First-principles data

We ran r²SCAN on Ti_Zr in a-Ru₅₀Zr₅₀ (mean value over the sites sampled) (remark: not checked against measurements; a learned potential made the glass; only 1 site gave a value) and found that its substitution energy (against bulk Ti and bulk Zr) is 0.23 eV.

We ran r2SCAN+rVV10 on the band of the bend of OH bonded to two Hf (the higher in wavenumber of 2 such; one mode per cell) at the reacting site before the step O-HfCl3* + H2O → O-HfCl2(OH)* + HCl (earlier: HfCl4 binds at O-H and loses Cl as HCl) on hydroxylated m-HfO₂(1̄11) surface (OH coverage: 2.3 nm⁻² terminal, 2.3 nm⁻² bridging) (1.3 nm² supercell) (remark: not checked against measurements) and found that its infrared intensity (per cell, field normal to the surface) is 73 km/mol.